Calculated properties

Within DFT (PBE), HfTaCN (space group R3m) is found to have a theoretical bandgap of 0.00 eV.
Within DFT (PBE), CsCl-type TiCo is found to have a density of states within about 0.2 eV of the Fermi energy of 0.904 states/eV per atom, a ⟨vF⟩ of 3.395 10⁵ m/s, a spin polarisation of the electronic states near the Fermi level of 41.93 %, a largest on-site spin moment of 0.948 μB, an unscreened plasma energy averaged over polarisation directions of 4.947 eV and a ρ0λ averaged over transport directions of 8.219 10⁻¹⁶ Ω m².